Simulation summary

At the r2SCAN+rVV10 level, Bi4 Ge1 Y5 (I4/m, no. 87) shows a ΔEf of -1.06 eV atom⁻¹. According to DFT-r2SCAN, WMo2Fe (Cmmm) has a ⟨V_Bader⟩(W) of 16.0 Å^3, a ⟨V_Bader⟩(Mo) of 15.3 Å^3 and a ⟨V_Bader⟩(Fe) of 12.8 Å^3. At the DFT-r2SCAN level, Zr3GeC2 (P63/mmc) shows a bulk modulus B of 172 GPa. At the DFT-r2SCAN level, Ir5 Ta4 (I4/mmm, no. 139) shows a ΔEf of -0.64 eV atom⁻¹.